Computed values

The (010) surface of InTeS (Cmcm) (13.8 Å film) was studied in SevenNet-0 (machine-learned potential), where its surface formation energy equals 0.4 J/m².